{"formula": "SiC", "sg": "C2/m, #12", "case": "(100) facet, 19.9 Å thick film", "xc": "LDA", "valence band maximum below the vacuum level [eV]": 4.33, "experiment": "SiC (phase not stated): ionisation energy = 6.46 eV (p-type; sum of electron affinity and band gap)"}
{"formula": "chalcopyrite-type LiPN₂", "case": "(110) facet, 6.4 Å thick film", "xc": "HSE06@PBE", "valence band maximum below the vacuum level [eV]": 6.90}
{"formula": "BiSb3Se3Te3", "sg": "Cm", "case": "sheet, 1 layer", "xc": "HSE06@PBE", "remark": "doubtful", "valence band maximum below the vacuum level [eV]": 5.09}
{"formula": "wolframite InTaO4", "sg": "P2/c", "case": "(001) surface, 10.3 Å film", "xc": "r²SCAN+rVV10", "valence band maximum below the vacuum level [eV]": 7.05}